| formula | symmetry | method | incompressibility [GPa] |
|---|---|---|---|
| In5P3S3 | Pmm2 | r²SCAN+rVV10 | 43 |
| CaAgBi | P63mc | r²SCAN+rVV10 | 53 |